Computed values

Fe3Sr2BaO9 in P-3m1, trigonal by PBEsol -> magnetic moment 0.69 μB/atom
Ruddlesden–Popper TiPrNaO4, (100) surface plane, film thickness 9.3 Å by PBEsol -> magnetic moment 0.29 μB/atom
NiCo10Fe in Pmm2, orthorhombic by r2SCAN -> magnetic moment 1.73 μB/atom
wolframite-type nickel(II) tungstate, (110) surface plane, film thickness 7.1 Å by r2SCAN (remark: not the ground state) -> magnetic moment 0.33 μB/atom